Simulation summary

formula  system  theory  remark  average effective coordination number of O  average first-shell bond length of O [Å]
polar Pca2₁ Hf₀.₅Zr₀.₅O₂ containing Sc on 12.5% of cation sites together with compensating O-site vacancies on 3.12% of O sites  +2% biaxial strain relative to the polar phase's (111) plane, lowest-energy orientation for this phase, one Hf₁₄Zr₁₄Sc₄O₆₂ SQS cell  r2SCAN+rVV10  the best-oriented polar phase is strongly distorted  3.3  2.140
Gd-doped antipolar orthorhombic Pbca Hf₀.₇₅Zr₀.₂₅O₂ with 6.25% Gd on the cation sites and 1.56% charge-compensating O vacancies on the O sites  fully relaxed, single Hf₂₃Zr₇Gd₂O₆₃ SQS  r2SCAN+rVV10  -  3.4  2.136
La-doped antipolar orthorhombic Pbca Hf₀.₅Zr₀.₅O₂ with 12.5% La on the cation sites and 3.12% charge-compensating O vacancies on the O sites  0% biaxial strain relative to the polar phase's (001) plane, lowest-energy orientation for this phase, one Hf₁₄Zr₁₄La₄O₆₂ SQS cell  r2SCAN+rVV10  -  3.2  2.149